DFT results

## cubic Zr6AgAu (211) surface (Pm-3, #200)
DFT (r2SCAN) results
surface energy: 1.8 J/m2

## cubic YHg (110) surface (Pm-3m, #221)
DFT (r2SCAN) results
surface energy: 1.0 J/m2

## cubic Y3Pb (211) surface (Pm-3m, #221)
DFT (r2SCAN) results
surface energy: 1.0 J/m2

## cubic ScIr3B (110) surface (Pm-3m, #221)
DFT (r2SCAN) results
surface energy: 2.4 J/m2

## cubic YRu2 (100) surface (Fd-3m, #227)
DFT (r2SCAN) results
surface energy: 2.1 J/m2

## cotunnite-type BaCl2 (010) surface
DFT (r2SCAN) results
surface energy: 0.3 J/m2

## orthorhombic GeNBr (010) surface (Pca2_1, #29)
r²SCAN+D4 results
surface energy: 0.1 J/m2

## alpha-quartz BeF2 (P3121), (11-20) surface
DFT (r2SCAN) results
surface energy: 0.9 J/m2

## orthorhombic W2TcIr (101) surface (Pmm2, #25)
DFT (r2SCAN) results
surface energy: 2.8 J/m2

## La3Mg (Pm-3m), (221) surface
DFT (r2SCAN) results
surface energy: 0.8 J/m2

## D022 TiAl3 (101) surface (I4/mmm, #139)
DFT (r2SCAN) results
surface energy: 1.9 J/m2

## rocksalt SnSe (311) surface
DFT (PBE) results
surface energy: 0.2 J/m2